Calculated properties

When the etch step (*Si)2(*SiH)SiH + HF(g) → (*Si)2(*SiH)SiF + H2(g) (HF replacing H) on Si(100)-(2×1), with one H on each dimer atom (1.18 nm² cell) is calculated with transition-state theory on rev-vdW-DF2//r2SCAN+rVV10 (remark: r2SCAN+rVV10 missed its lab check on barriers), the log10 of the rate of crossing the barrier in s⁻¹ (from the gas at 1 Torr, per free site, 25 °C) is -13.6, the log10 of the rate of crossing the barrier in s⁻¹ (from the gas at 1 Torr, per free site, 250 °C) is -6.3, the log10 of the rate of crossing the barrier in s⁻¹ (from the gas at 1 Torr, per free site, 600 °C) is -2.4, the log10 of the rate constant of crossing the barrier in s⁻¹ (from the adsorbed state, 25 °C) is -7.3 and the log10 of the rate constant of crossing the barrier in s⁻¹ (from the adsorbed state, 250 °C) is 1.0. When the etch step (*O)3Si(NH2) + HCl(g) → (*O)2SiCl(NH2) + *OH (HCl breaking the Si-O back bond) on α-cristobalite SiO2 cut along the (101) plane and hydroxylated to 4.9 Q³ Si–OH groups per nm² (1.63 nm² cell) is calculated with transition-state theory on rev-vdW-DF2//r2SCAN+rVV10 (remark: r2SCAN+rVV10 missed its lab check on barriers), the log10 of the rate of crossing the barrier in s⁻¹ (from the gas at 1 Torr, per free site, 25 °C) is -18.4, the log10 of the rate of crossing the barrier in s⁻¹ (from the gas at 1 Torr, per free site, 250 °C) is -9.7, the log10 of the rate of crossing the barrier in s⁻¹ (from the gas at 1 Torr, per free site, 600 °C) is -4.9, the log10 of the rate constant of crossing the barrier in s⁻¹ (from the adsorbed state, 25 °C) is -14.3, the log10 of the rate constant of crossing the barrier in s⁻¹ (from the adsorbed state, 250 °C) is -3.3 and the log10 of the rate constant of crossing the barrier in s⁻¹ (from the adsorbed state, 600 °C) is 2.5.